{"formula": "amorphous SiO2 surface bearing 4.1 OH per square nanometre", "case": "etch step (*O)3Si(OH) + HF(g) + NH3(g) → (*O)3SiF + H2O(g) + NH3(g) (HF replacing OH, with NH3 as the proton's relay), Si site, starting Si-O bonds (Å): 1.60, 1.63, 1.64, 1.64, cell 1.45 nm²", "xc": "transition-state theory on HSE06-D3(BJ)//r²SCAN+rVV10", "remark": "r2SCAN+rVV10 missed its lab check on barriers; a higher saddle may lie on the way; one patch of a glass that a learned potential made; one site of one small amorphous model; the products lie above the transition state; the surface is metastable, as it has a lower form", "log10 of the rate constant of crossing the barrier in s⁻¹ (from the adsorbed state, 25 °C)": -4.2, "log10 of the rate constant of crossing the barrier in s⁻¹ (from the adsorbed state, 250 °C)": 3.0, "log10 of the rate constant of crossing the barrier in s⁻¹ (from the adsorbed state, 600 °C)": 6.9}
{"formula": "H-terminated Si(110) (one H per surface Si atom)", "case": "etch step (*Si)(*SiH)2Si(OH) + H2O(g) + H2O(g) → (*SiH)2Si(OH)2 + *SiH + H2O(g) (H2O breaking the Si-Si back bond, with a second H2O as the proton's relay), cell area 1.25 nm²", "xc": "transition-state theory on r²SCAN+rVV10", "remark": "this method missed its lab check on barriers; a higher saddle may lie on the way", "log10 of the rate constant of crossing the barrier in s⁻¹ (from the adsorbed state, 25 °C)": -16.9, "log10 of the rate constant of crossing the barrier in s⁻¹ (from the adsorbed state, 250 °C)": -5.1, "log10 of the rate constant of crossing the barrier in s⁻¹ (from the adsorbed state, 600 °C)": 1.1}